Simulation summary

| Compound | Symmetry | Theory | Remark | Result |
|---|---|---|---|---|
| Hf2TiPt3Zn3 (100) surface | Pnma | DFT-r2SCAN | perhaps lowered by a distortion | surface formation energy 1.80 J/m2 |
| LuScO3 | P63cm | DFT-r2SCAN | - | mean atomic volume 12.9 A^3/atom |
| AuAlO2 | R-3m | DFT-r2SCAN | - | bulk modulus 195 GPa |
| CsMgAlF6 | Imma | DFT-r2SCAN | - | r2SCAN electronic dielectric constant 2.06 |
| NiPt6I14 | Cmce | DFT-r2SCAN | - | density 6.45 g cm⁻³; formation energy with respect to competing phases 58 meV atom⁻¹; energy of cohesion 2.85 eV/atom; D(EF) 0.00 per eV per atom |
| Li2Y2MgHfZr3N8 | P3m1 | linear response in r²SCAN | - | electron-phonon coupling constant λ (r2SCAN) 0.38 |
| Os4AlSi3 | P4/mmm | DFT-r2SCAN | - | mean atomic volume 12.8 A^3/atom |
| K2ZnTiSe4 | I-42m | DFT-PBEsol | - | formation energy from the elements -1.04 eV/atom |